Simulation summary

With DFT-r2SCAN, we obtain for ordered AlP₀.₇₅Sb₀.₂₅ (R3m, rhombohedral) (+1.2% strain applied along the [0001] axis) a lowest optical phonon at the zone centre (negative if imaginary) of 60.01 cm⁻¹, a mean lattice thermal conductivity at 300 K of 34.48 W/(m K), a lattice thermal conductivity across the c axis at 300 K of 44.51 W/(m K) and a mean lattice thermal conductivity at 300 K with a single isotope of each element of 34.85 W/(m K).